DFT results

Calculations on a neutral missing Sb atom in tetragonal YZnSbO (P4/nmm, no. 129) (32-atom cell) with r²SCAN yield a mean outward relaxation of the nearest neighbours around the defect of -0.382 angstrom and a maximum atomic displacement in the host lattice of 0.386 angstrom.